Computed values

Q: What does HSE06 give for In5P2As2Sb (space group Cm)?
A: The calculated widest gap near the Fermi level is 0.428 eV and the calculated gap between filled and empty levels is 0.428 eV.